DFT results

With DFT-r2SCAN, we obtain for Sc3Ge2 [P4/mbm, #127] an energy below which phonons contribute half of the electrical resistivity at 77 K of 18 meV.
With DFT-r2SCAN, we obtain for Ag5PS4Cl2 [Amm2, #38] an Ag-projected mean phonon frequency of 65 cm⁻¹, a P-projected mean phonon frequency of 382 cm⁻¹, a S-projected mean phonon frequency of 251 cm⁻¹ and a Cl-projected mean phonon frequency of 152 cm⁻¹.